Computed values

1. non-crystalline Al25Hf12.5O62.5, interstitial calcium, avg. over sites: HSE06 (remark: this method failed its lab check; a learned potential made the glass; only 2 of 6 sites gave a value) Hubbard correlation energy U_eff of the center with charge +1 -0.08 eV
2. non-crystalline Se51Sb34Ge15: r2SCAN+rVV10 (remark: a learned potential made the glass) harmonic lattice specific heat C_V at 100 K 0.201 kJ/(kg K), harmonic lattice specific heat C_V at 150 K 0.233 kJ/(kg K), harmonic lattice specific heat C_V at 200 K 0.247 kJ/(kg K), harmonic lattice specific heat C_V at 250 K 0.255 kJ/(kg K), harmonic lattice specific heat C_V at 300 K 0.259 kJ/(kg K), harmonic lattice specific heat C_V at 400 K 0.263 kJ/(kg K)
3. amorphous Zn36In24Sn22Mg18 oxide: r2SCAN+rVV10 (remark: a learned potential made the glass) harmonic lattice specific heat C_V at 500 K 0.513 kJ/(kg K), harmonic lattice specific heat C_V at 600 K 0.528 kJ/(kg K)
4. non-crystalline Ta2O5-GeO2-TiO2 (molar ratio 35.1:35.1:29.7): r2SCAN+rVV10 (remark: a learned potential made the glass) minimum thermal conductivity at 300 K (Cahill-Pohl model) 0.82 W/m·K, high-temperature amorphous limit of thermal conductivity (Cahill–Pohl) 0.88 W/m·K, longitudinal elastic wave speed 4.18 km s⁻¹, shear wave velocity 2.40 km s⁻¹
5. non-crystalline Si0.13C0.58N0.06H0.23 (density 2.253 g/cm³): r2SCAN+rVV10 (remark: a learned potential made the glass) minimum thermal conductivity at 300 K (Cahill-Pohl model) 1.7 W/m·K, high-temperature amorphous limit of thermal conductivity (Cahill–Pohl) 2.8 W/m·K, longitudinal elastic wave speed 9.93 km s⁻¹, shear wave velocity 5.66 km s⁻¹
6. non-crystalline Te76Ge13Sb11: r2SCAN with HSE06's shift (remark: a learned potential made the glass) n(1550 nm) 4.721
7. amorphous Hf76Al13La11 oxynitride with 34% N: r2SCAN with HSE06's shift (remark: a learned potential made the glass) calculated Tauc band gap 3.592 eV, n(633 nm) 2.290
8. amorphous Si79Ca21 oxynitride with 18% N: r2SCAN+rVV10 (remark: a learned potential made the glass) average Born dynamical charge of calcium 2.36 e, average Born dynamical charge of nitrogen -2.04 e, average Born dynamical charge of oxygen -1.74 e, average Born dynamical charge of silicon 3.11 e
9. non-crystalline Te67Ag13Si10Se10: r2SCAN with HSE06's shift (remark: a learned potential made the glass) n(1550 nm) 4.487
10. non-crystalline S53Sb47: r2SCAN (remark: a learned potential made the glass) static dielectric constant 17.613
11. non-crystalline SiO2-Al2O3-GeO2 (molar ratio 71.8:17.6:10.6): r2SCAN+rVV10 (remark: a learned potential made the glass) clamped-ion relative permittivity 2.30, static dielectric constant 4.79
12. amorphous Si70Sc22Al8 oxide: a learned potential density (d) 2.498 g/cm^3, atomic density (N) 69.925 atoms/nm³, mean cation coordination number 4.310
13. non-crystalline Se68Ge18Ga14: r2SCAN+rVV10 (remark: a learned potential made the glass) harmonic lattice specific heat C_V at 100 K 0.219 kJ/(kg K), harmonic lattice specific heat C_V at 150 K 0.265 kJ/(kg K), harmonic lattice specific heat C_V at 200 K 0.288 kJ/(kg K), harmonic lattice specific heat C_V at 250 K 0.300 kJ/(kg K), harmonic lattice specific heat C_V at 300 K 0.307 kJ/(kg K), harmonic lattice specific heat C_V at 400 K 0.315 kJ/(kg K)
14. non-crystalline Cu38N32Zr30: r2SCAN (remark: a learned potential made the glass) mass per unit volume 6.809 g/cm^3, mean coordination 8.933, avg. bond length 2.592 Å, per-atom formation energy -0.841 eV per atom
15. non-crystalline B2O3-Al2O3-SiO2 (molar ratio 31:27.8:41.3): r2SCAN+rVV10 (remark: a learned potential made the glass) mass per unit volume 2.286 g/cm^3, Young's modulus 59.131 GPa, mean cation coordination number 3.692, avg. bond length 1.602 Å, per-atom formation energy -2.839 eV per atom
16. amorphous Fe73B20Ni7: r2SCAN (remark: a learned potential made the glass) volumetric mass density 7.43 g/cm^3